Calculations on diffusion of Ir-site Co via Ir vacancies in fcc Ir (path: the lowest for long-range travel) with DFT-PBEsol (remark: this method missed its lab check) yield a migration energy Em at ΔV/V0 = -1.5% (hydrostatic) of 2.395 eV, a migration energy Em at ΔV/V0 = +1.5% (hydrostatic) of 2.226 eV, a minimum hopping barrier among orientations at ε = -1% under uniaxial stress σ ∥ [100] of 2.278 eV and a minimum hopping barrier among orientations at ε = +1% under uniaxial stress σ ∥ [100] of 2.172 eV. With DFT-PBEsol, we obtain for diffusion of Au-site W via Au vacancies in face-centered cubic Au (path: the lowest for long-range travel) (remark: this method missed its lab check) a migration energy Em at ΔV/V0 = -1.5% (hydrostatic) of 1.957 eV, a migration energy Em at ΔV/V0 = +1.5% (hydrostatic) of 1.829 eV, a minimum hopping barrier among orientations at ε_biaxial = -2% in the (111) plane of 1.960 eV, a minimum hopping barrier among orientations at ε_biaxial = +2% in the (111) plane of 1.878 eV, a minimum hopping barrier among orientations at ε = -1% under uniaxial stress σ ∥ [100] of 1.867 eV and a minimum hopping barrier among orientations at ε = +1% under uniaxial stress σ ∥ [100] of 1.823 eV.